With r2SCAN, we obtain for AsCu2SbSr2 (space group P-6m2, #187) an interband imaginary permittivity ε″ at 3 eV of 11 and an interband imaginary permittivity ε″ at 5 eV of 5.2.
With r2SCAN, we obtain for CoFeGaRh (space group F-43m, #216) an interband imaginary permittivity ε″ at 3 eV of 19 and an interband imaginary permittivity ε″ at 5 eV of 8.1.
Calculations on Ac2Ag2In (space group Cmmm) with r2SCAN yield an interband imaginary permittivity ε″ at 3 eV of 9.0 and an interband imaginary permittivity ε″ at 5 eV of 4.5.
Calculations on CuInSn (space group F-43m, #216) with r2SCAN yield an interband imaginary permittivity ε″ at 0.5 eV of 11, an interband imaginary permittivity ε″ at 0.75 eV of 13, an interband imaginary permittivity ε″ at 1 eV of 11, an interband imaginary permittivity ε″ at 1.25 eV of 23, an interband imaginary permittivity ε″ at 1.5 eV of 44 and an interband imaginary permittivity ε″ at 2 eV of 34.
Calculations on HfRh2Zr3 (space group P4mm, #99) with r2SCAN yield an interband imaginary permittivity ε″ at 0.5 eV of 78, an interband imaginary permittivity ε″ at 0.75 eV of 52, an interband imaginary permittivity ε″ at 1 eV of 30, an interband imaginary permittivity ε″ at 1.25 eV of 25, an interband imaginary permittivity ε″ at 1.5 eV of 27 and an interband imaginary permittivity ε″ at 2 eV of 28.
Calculations on Mg4ZrRh5 (space group P4/mmm) with r2SCAN yield an interband imaginary permittivity ε″ at 0.5 eV of 66, an interband imaginary permittivity ε″ at 0.75 eV of 41, an interband imaginary permittivity ε″ at 1 eV of 29, an interband imaginary permittivity ε″ at 1.25 eV of 17, an interband imaginary permittivity ε″ at 1.5 eV of 15 and an interband imaginary permittivity ε″ at 2 eV of 14.
Calculations on Co2CuTi (space group Fm-3m, #225) with r2SCAN yield an interband imaginary permittivity ε″ at 0.5 eV of 85, an interband imaginary permittivity ε″ at 0.75 eV of 56, an interband imaginary permittivity ε″ at 1 eV of 39, an interband imaginary permittivity ε″ at 1.25 eV of 28, an interband imaginary permittivity ε″ at 1.5 eV of 22 and an interband imaginary permittivity ε″ at 2 eV of 22.
Calculations on MnPt5 (space group Cmmm, #65) with r2SCAN yield an interband imaginary permittivity ε″ at 3 eV of 14 and an interband imaginary permittivity ε″ at 5 eV of 5.2.
With r2SCAN, we obtain for AgNi5Te8 (space group F-43m, #216) an interband imaginary permittivity ε″ at 0.5 eV of 104, an interband imaginary permittivity ε″ at 0.75 eV of 48, an interband imaginary permittivity ε″ at 1 eV of 24, an interband imaginary permittivity ε″ at 1.25 eV of 25, an interband imaginary permittivity ε″ at 1.5 eV of 17 and an interband imaginary permittivity ε″ at 2 eV of 13.
Calculations on NdZn11 (space group I41/amd) with r2SCAN yield an interband imaginary permittivity ε″ at 0.5 eV of 64, an interband imaginary permittivity ε″ at 0.75 eV of 54, an interband imaginary permittivity ε″ at 1 eV of 40, an interband imaginary permittivity ε″ at 1.25 eV of 36, an interband imaginary permittivity ε″ at 1.5 eV of 42 and an interband imaginary permittivity ε″ at 2 eV of 46.
Calculations on In2IrY8 (space group C2/m, #12) with r2SCAN yield an interband imaginary permittivity ε″ at 3 eV of 10 and an interband imaginary permittivity ε″ at 5 eV of 5.8.
Calculations on AlPd2Sc4Zn (space group R-3m, #166) with r2SCAN yield an interband imaginary permittivity ε″ at 3 eV of 8.8 and an interband imaginary permittivity ε″ at 5 eV of 10.
With r2SCAN, we obtain for AgIrLa2Zn4 (space group Amm2, #38) an interband imaginary permittivity ε″ at 0.5 eV of 86, an interband imaginary permittivity ε″ at 0.75 eV of 44, an interband imaginary permittivity ε″ at 1 eV of 36, an interband imaginary permittivity ε″ at 1.25 eV of 32, an interband imaginary permittivity ε″ at 1.5 eV of 25 and an interband imaginary permittivity ε″ at 2 eV of 19.
With r2SCAN, we obtain for As2Ni7P2Si (space group I4/mmm, #139) an interband imaginary permittivity ε″ at 0.5 eV of 44, an interband imaginary permittivity ε″ at 0.75 eV of 56, an interband imaginary permittivity ε″ at 1 eV of 40, an interband imaginary permittivity ε″ at 1.25 eV of 41, an interband imaginary permittivity ε″ at 1.5 eV of 45 and an interband imaginary permittivity ε″ at 2 eV of 23.
With r2SCAN, we obtain for HfTa5Nb4 (space group P4/mmm) an interband imaginary permittivity ε″ at 3 eV of 16 and an interband imaginary permittivity ε″ at 5 eV of 20.
Calculations on Pt5SbTi (space group P4/mmm, #123) with r2SCAN yield an interband imaginary permittivity ε″ at 3 eV of 23 and an interband imaginary permittivity ε″ at 5 eV of 6.7.